DFT results

formula, space group, theory, result
AuSbTe, "C2/c, #15", HSE06 + spin-orbit coupling, intrinsic Seebeck coefficient at room temperature with DOS scattering -395 μV K⁻¹; intrinsic Seebeck coefficient at 600 K with DOS scattering -278 μV K⁻¹; intrinsic Seebeck coefficient at 900 K with DOS scattering -211 μV K⁻¹
NaScGe2O6, C2/c, r²SCAN, average phonon frequency of the Na atoms 168 1/cm; average phonon frequency of the Sc atoms 293 1/cm; average phonon frequency of the Ge atoms 301 1/cm; average phonon frequency of the O atoms 463 1/cm